rev-vdW-DF2 predicts that an ordered monolayer of the amine C6H7N (R-NH2 → RNH2*, R = phenyl) on pristine α-Al2O3(0001) (packing density 5.11 molecules/nm², 2 per supercell) (remark: this kind of calculation missed its lab check; such tilts were far too large) has a mean tilt angle θ of the tails relative to the surface normal of 38.5 °.